* amorphous Ga-Zn oxide (Ga:Zn = 1:5), Zn atom (neighbours O at 1.86, 1.93 and 1.96 Å; nearest metal Ga at 2.52 Å; 2.68 Å from the defect) at an O vacancy holding one H (charge 0; as H on metal; the missing O was bonded to 1 Ga and 3 Zn; nearest metals Ga at 1.7 Å, Zn at 2.2 Å, Zn at 2.3 Å, Zn at 2.7 Å and Zn at 3.3 Å): LAK on r2SCAN geometries (remark: not checked against measurements; a learned potential made the glass; it may ionize in a larger cell; the isotropic part lacks core polarization; this form is never the stable one in HSE06) ⁶⁷Zn isotropic hyperfine parameter A$_{iso}$ 121 MHz, principal ⁶⁷Zn hyperfine coupling constant of smallest magnitude 106 MHz, intermediate-magnitude principal value of the ⁶⁷Zn hyperfine tensor 110 MHz, ⁶⁷Zn hyperfine principal value (largest in magnitude) 146 MHz
* melt-quenched amorphous InGaZnO$_4$ (quench rate 270 K/ps), Zn atom (neighbours O at 1.96, 1.99, 2.01 and 2.03 Å; H at 1.79 Å; nearest metal Ga at 3.06 Å; 1.79 Å from the defect) at interstitial H (charge 0; as H on metal; nearest metals Zn at 1.8 Å, Ga at 2.3 Å, Zn at 2.4 Å, Ga at 2.5 Å and Ga at 3.3 Å): LAK on r2SCAN geometries (remark: a learned potential made the glass; the structure isn't a minimum in HSE06; the isotropic part lacks core polarization; this form is never the stable one in HSE06) ⁶⁷Zn isotropic hyperfine parameter A$_{iso}$ -13.9 MHz, principal ⁶⁷Zn hyperfine coupling constant of smallest magnitude 4.2 MHz, intermediate-magnitude principal value of the ⁶⁷Zn hyperfine tensor -21.3 MHz, ⁶⁷Zn hyperfine principal value (largest in magnitude) -24.6 MHz
* amorphous Ga-Zn oxide (Ga:Zn = 1:2), Zn atom (neighbours O at 1.95, 1.98, 2.01 and 2.06 Å; H at 1.81 Å; nearest metal Ga at 2.89 Å; 1.81 Å from the defect) at interstitial H (charge 0; as H on metal; nearest metals Zn at 1.8 Å, Zn at 2.3 Å, Zn at 2.4 Å, Ga at 2.7 Å and Ga at 2.8 Å): LAK on r2SCAN geometries (remark: a learned potential made the glass; the structure isn't a minimum in HSE06; the isotropic part lacks core polarization; this form is never the stable one in HSE06) ⁶⁷Zn isotropic hyperfine parameter A$_{iso}$ -29.3 MHz, principal ⁶⁷Zn hyperfine coupling constant of smallest magnitude -16.2 MHz, intermediate-magnitude principal value of the ⁶⁷Zn hyperfine tensor -31.3 MHz, ⁶⁷Zn hyperfine principal value (largest in magnitude) -40.5 MHz